Calculated properties

wurtzite GaN (P63mc, no. 186), B replacing Ga next to Mg replacing Ga, most favourable atomic arrangement for each defect charge by HSE06 (remark: not checked against measurements) -> (0/1-) level relative to the valence band maximum 0.64 eV, shift per unit pressure of the (0/-1) defect level measured from the valence band edge, E_T − E_V -43 meV/GPa, d[E_C − ε(0/-1)]/dP 81 meV/GPa
MgZn7Se8 (F-43m, no. 216), Pt replacing Mg, alloy with ordered site occupancies by DD-RSH-CAM (remark: spin-orbit coupling matters here, and is left out; less sure for a partly filled d or f shell; a charge may not be stable) -> (1-/2-) level relative to the valence band maximum 3.03 eV, (1-/2-) level's depth below the conduction band minimum 0.17 eV
OH on Se's site in free-standing monolayer GeSe (puckered) by dielectric-dependent range-separated hybrid r²SCAN (remark: one charge is never the lowest in HSE06 (negative U); such values missed their lab check) -> (1+/0) level relative to the valence band maximum 1.17 eV, (1+/0) level's depth below the conduction band minimum 1.49 eV, CTL (+1/0) w.r.t. vacuum -4.35 eV, (0/1-) level relative to the valence band maximum 1.17 eV, (0/1-) level's depth below the conduction band minimum 1.48 eV, CTL (0/-1) w.r.t. vacuum -4.34 eV
monoclinic HfO2, Si replacing Hf next to W replacing Hf, total spin moment of 2 μB in the -2 charge state and 1 μB in the -3 charge state, with a metastable structure in the -2 charge state by HISS (remark: the pair isn't bound at some charges; this method missed its lab check) -> (2-/3-) level relative to the valence band maximum 6.14 eV, (2-/3-) level's depth below the conduction band minimum 0.44 eV
substitutional OH at the Te site in a freestanding GaTe monolayer by rev-vdW-DF2 (remark: such values missed their lab check) -> (1+/0) level relative to the valence band maximum 0.75 eV, (1+/0) level's depth below the conduction band minimum 0.71 eV, CTL (+1/0) w.r.t. vacuum -4.75 eV, (0/1-) level relative to the valence band maximum 1.06 eV, (0/1-) level's depth below the conduction band minimum 0.39 eV, CTL (0/-1) w.r.t. vacuum -4.44 eV
β-Ga2O3 (C2/m, no. 12), Mo replacing Ga, 6-fold O-coordinated Ga site, mean distance 2.00 Å, total magnetic moment 0 μB for q = +3 and 1 μB for q = +2, metastable configuration for q = +3 by HISS (remark: this method missed its lab check) -> (3+/2+) level relative to the valence band maximum 1.44 eV, (3+/2+) level's depth below the conduction band minimum 3.95 eV
monoclinic ZrO2 (P21/c, no. 14), Ti replacing Zr, total spin moment of 1 μB in the +1 charge state and 0 μB in the 0 charge state by DD-r²SCAN (remark: the same atoms are lower as another defect; the host itself traps this carrier about as well) -> (1+/0) level relative to the valence band maximum 0.85 eV, (1+/0) level's depth below the conduction band minimum 5.16 eV
zinc-blende ZnS, Sn replacing S by HSE06 (remark: the host's gap may be too narrow) -> (4+/3+) level relative to the valence band maximum 0.62 eV, (4+/3+) level's depth below the conduction band minimum 2.76 eV, (3+/1+) level relative to the valence band maximum 0.67 eV, (3+/1+) level's depth below the conduction band minimum 2.70 eV, (1+/0) level relative to the valence band maximum 1.67 eV, (1+/0) level's depth below the conduction band minimum 1.71 eV